Relaxed structures from a DFT study of N on O's site in amorphous Ga-Zn oxide (Ga:Zn = 1:1)

They can include metastable forms and reference structures, such as a clean host or a free molecule. Learned potentials proposed many of the starting structures, and made any amorphous part.

A periodic cell (Ga36NO89Zn36, charge -1), relaxed in HSE06:
162
Lattice="12.5286 0 0 0 12.5286 0 0 0 12.5286" pbc="T T T"
Ga 11.921 6.217 0.003
O 8.857 10.084 0.043
Zn 9.097 4.529 0.138
O 2.361 2.55 0.255
O 1.534 8.679 0.322
Ga 2.865 7.36 0.447
O 4.37 0.519 0.458
O 7.414 1.125 0.468
O 9.919 2.789 0.606
Ga 11.775 3.027 0.565
O 3.364 5.427 0.585
O 4.333 8.52 0.768
O 12.117 10.467 1.037
O 5.647 3.933 1.058
O 12.494 4.765 1.067
O 11.428 7.604 1.123
Ga 6.915 6.5 1.41
O 8.001 7.936 1.606
Ga 0.299 8.8 1.643
Ga 7.897 9.782 1.585
Zn 9.028 1.394 1.749
Zn 6.294 2.338 1.78
O 8.414 5.38 1.786
O 12.365 1.942 1.908
Zn 11.982 12.256 1.896
Zn 9.743 7.177 2.032
O 10.027 12.377 2.11
Zn 1.787 2.288 2.245
Ga 4.331 4.76 2.151
O 1.927 6.954 2.209
Ga 4.402 9.701 2.152
O 6.173 10.274 2.156
Ga 1.219 5.286 2.433
O 3.233 11.055 2.371
Zn 4.216 0.174 2.459
O 5.47 6.355 2.496
O 2.578 4.099 2.717
O 5.963 0.831 2.895
O 7.977 2.544 3.013
O 8.666 10.125 3.224
O 3.065 1.423 3.37
Ga 8.532 4.286 3.371
O 0.716 9.094 3.424
Zn 11.242 2.644 3.5
O 0.484 12.187 3.51
O 5.138 3.765 3.623
O 10.318 4.272 3.61
Zn 1.84 10.878 3.716
O 10.348 7.482 3.832
O 4.029 8.788 3.754
Ga 9.63 11.732 3.809
Ga 5.378 7.509 3.973
Zn 2.189 7.808 3.981
Zn 6.703 10.691 3.995
O 0.459 5.314 4.127
Ga 6.993 1.38 4.332
O 10.561 0.954 4.526
Ga 3.95 2.569 4.457
Zn 8.811 8.538 4.479
Zn 11.627 8.938 4.509
O 0.34 2.451 4.593
Zn 11.124 5.823 4.621
O 6.812 8.521 4.577
O 7.942 12.26 4.609
O 7.631 5.199 4.684
Ga 12.41 0.686 4.851
O 10.644 10.573 4.864
Ga 5.795 4.89 4.971
N 4.657 6.309 5.119
Ga 1.18 3.962 5.184
O 5.302 1.66 5.419
O 5.514 11.155 5.462
O 2.916 3.581 5.557
Zn 4.138 9.794 5.593
O 2.418 10.63 5.554
O 7.796 2.283 5.817
O 2.232 7.653 5.926
Zn 9.544 1.577 6.139
O 11.934 7.95 6.197
Zn 4.547 0.054 6.275
O 10.472 5.438 6.444
Zn 8.554 5.827 6.381
O 8.948 7.865 6.393
Zn 6.794 8.179 6.527
Zn 7.432 11.736 6.508
O 12.501 12.488 6.545
O 5.646 4.052 6.582
Ga 3.815 6.951 6.605
Zn 10.801 11.215 6.635
O 2.798 0.506 6.852
Ga 6.336 2.371 6.974
O 0.813 4.344 6.952
O 4.724 8.549 7.034
Ga 1.604 11.511 6.956
Ga 0.986 8.308 7.108
O 10.861 2.545 7.164
O 9.298 12.383 7.166
Ga 11.528 4.235 7.33
Zn 2.88 4.093 7.431
O 6.928 6.397 7.435
Ga 10.516 7.967 7.353
O 7.158 9.947 7.458
O 0.536 10.063 7.54
O 6.329 0.547 7.598
Zn 11.928 1.229 7.985
O 3.827 5.719 8.004
O 10.33 9.823 7.997
Ga 5.665 5.119 8.12
O 3.74 2.62 8.399
Ga 2.473 1.269 8.53
Zn 5.417 9.406 8.59
Ga 8.593 9.866 8.589
O 6.366 3.22 8.763
O 1.352 7.666 8.755
O 1.792 11.935 8.866
O 0.859 2.024 9.046
O 10.914 7.319 9.023
O 4.856 11.225 8.971
Zn 9.444 0.285 9.072
O 8.906 5.278 9.103
Zn 12.053 10.664 9.095
O 11.686 4.487 9.182
Ga 6.401 12.229 9.243
Zn 7.71 6.804 9.275
O 11.388 12.479 9.431
Zn 8.19 3.559 9.49
O 8.039 11.396 9.615
Ga 4.94 2.363 9.793
Ga 10.503 5.74 9.848
O 6.017 5.762 9.848
O 8.31 8.54 9.813
Ga 3.284 11.563 9.845
O 9.075 1.916 9.894
Zn 2.086 6.347 9.915
Ga 0.469 3.562 10.045
Zn 12.461 8.091 10.054
O 3.396 0.919 10.306
O 2.022 4.419 10.41
O 5.644 8.717 10.379
O 6.072 1.006 10.505
Zn 0.031 0.75 10.753
O 12.049 9.83 10.844
Ga 5.174 7.035 10.882
O 4.625 3.61 11.105
O 0.4 6.558 11.12
O 3.392 7.098 11.138
Zn 7.559 9.809 11.12
O 2.995 10.52 11.231
O 12.216 2.603 11.393
O 7.722 3.816 11.495
Zn 8.461 1.932 11.631
O 10.36 5.633 11.705
Ga 6.076 4.477 11.845
Zn 4.623 9.735 11.769
O 6.154 10.953 11.838
Ga 2.996 4.052 11.939
Zn 1.182 10.452 11.999
Ga 2.786 0.889 12.114
O 1.183 12.497 12.066
Ga 6.007 0.172 12.239
O 6.26 6.3 12.251
Zn 10.719 9.998 12.305
